DFT-PBE predicts that tetragonal Tb2BiO2 (space group I4/mmm, tetragonal) (biaxially strained by +1.5% in the (100) plane) (remark: doubtful) has an energy relative to the unstrained cell of 2.354 meV/atom.
DFT-PBE gives orthorhombic ordered GaAs0.5Sb0.5 (space group Pmc2_1, orthorhombic) (+2% strain applied along the [100] axis) an energy relative to the unstrained cell of 2.543 meV/atom and a uniaxial stress, positive in tension of 1.559 GPa.
DFT-PBE predicts that rutile tin dioxide (biaxially strained by -1% in the (001) plane) has an energy relative to the unstrained cell of 2.397 meV/atom and a mean in-plane stress, positive in tension of -2.721 GPa.
PET-MAD-S 1.6 (machine-learned potential) predicts that monoclinic Hf5ZrN6 (space group P2/m, monoclinic) ([010]–[001] shear strain: +2.25%) has an energy relative to the unstrained cell of 3.318 meV/atom and a shear stress of 4.014 GPa.
DFT-PBE predicts that tetragonal Ni6InAs (space group P4/mmm, tetragonal) (biaxially strained by -1% in the (001) plane) has an energy relative to the unstrained cell of 1.772 meV/atom and a mean in-plane stress, positive in tension of -2.248 GPa.
DFT-PBE predicts that monoclinic Al7InN4P4 (space group Cm, monoclinic) ((010)-plane biaxial strain: +3%, cell clamped out of plane) has an energy relative to the unstrained cell of 23.16 meV/atom and a mean in-plane stress, positive in tension of 7.549 GPa.
SevenNet-l3i5 (machine-learned potential) gives monoclinic GeHf2O6 (space group C2, monoclinic) ((100)-plane biaxial strain: +3.6%, cell clamped out of plane) an energy relative to the unstrained cell of 9.582 meV/atom and a mean in-plane stress, positive in tension of 2.454 GPa.
DFT-PBE gives chalcopyrite AgGaSe2 (space group I-42d) (-1.2% biaxial strain in the (001) plane) an energy relative to the unstrained cell of 1.326 meV/atom and a mean in-plane stress, positive in tension of -0.642 GPa.